wurtzite AlN, vacancy–zirconium defect pair (V_Al–Zr_Al), charge 0, spin 1, about Cs symmetry, nucleus: Al with 4 N at 1.87 to 1.89 Å, 1.89 Å from the atom with the most spin, mean of 2 alike by DFT-HSE06 => aluminum-27 nuclear quadrupole coupling eQV_zz/h 4.09 MHz, asymmetry parameter of the electric-field-gradient (EFG) tensor 0.55, N↑ − N↓ in the atom's Voronoi cell 0.003 electrons, net s-electron spin within the atom's projector augmented-wave sphere -0.003 electrons, p-projected spin magnetization within the atom's PAW sphere -0.005 electrons, Nd↑ − Nd↓ in the atom's PAW sphere 0.005 electrons